DFT results

Compound; Space group; Functional; Result
Ba3Zn2Sn2; C2/m; r²SCAN; "small-sphere absorption in water over the 400–700 nm range 19 μm²/μm³; small-sphere absorption in water over the 700–1350 nm range 6.7 μm²/μm³"
AgCuIn10S16; P-4m2, tetragonal; r²SCAN; "conduction-band density-of-states effective mass 0.13 m₀; effective density of states in the conduction band at 300 K 1.1e+18 per cm³; spacing of the two lowest CBs 1.03 eV; mh* 1.9 m₀; mdh* 4.6 m₀; Nv at 300 K 2.5e+20 per cm³"
CrIrSe4; P21/c, monoclinic; r²SCAN; "μ_0M_s 0.16 T; DOS spin polarization at EF 7 %"
Y2MgMnO6; C2/m, monoclinic; r2SCAN+U; "elastic stiffness C44 88.4 GPa; elastic stiffness C55 98.8 GPa; elastic stiffness C66 34.7 GPa; elastic stiffness C15 -22.5 GPa; elastic stiffness C25 -23.3 GPa; elastic stiffness C35 -39.3 GPa"
KAgPu2S4; Cmcm, orthorhombic; r²SCAN; "c-axis hole effective mass 2.1 m₀; a-axis hole effective mass 2.3 m₀"
CaY2AgAu2Al3; Amm2; r²SCAN; "small-sphere absorption in water over the 400–700 nm range 19 μm²/μm³; small-sphere absorption in water over the 700–1350 nm range 5.5 μm²/μm³"
Y8Te; P-62m, hexagonal; r²SCAN; "shear elastic modulus 28.0 GPa; Young's modulus (Y) 69.4 GPa; Poisson's ratio (μ) 0.24; volumetric mass density 4.82 g/cm3; bulk modulus B 44.5 GPa; AU 0.18"
K3CeBi2Se6; C2/m, monoclinic; r2SCAN+rVV10; "opposite-spin valence band edge below the VBM 1.41 eV; spin splitting between the conduction band edges 0.01 eV"
K4Sr2SiP4; Cc, monoclinic; r2SCAN+rVV10; "average net Bader charge per K atom 0.73 e; average net Bader charge per Sr atom 1.42 e; average net Bader charge per Si atom 1.70 e; average net Bader charge per P atom -1.86 e"
LaNbSn3; P63/mmc, hexagonal; r²SCAN; calculated Eg 0.00 eV
C12H12N2O2; P21/c, monoclinic; r2SCAN+SOC; "valence-band spin splitting 0.00 meV; valence-band linear Rashba/Dresselhaus spin-splitting coefficient 0.00 eV Å; conduction-band spin splitting Δc 0.00 meV; CB spin-splitting coefficient α 0.00 eV Å"
PtGe3P2; P1, triclinic; r²SCAN; "average Bader volume per Pt atom 21.2 Å^3; average Bader volume per Ge atom 16.6 Å^3; average Bader volume per P atom 20.1 Å^3"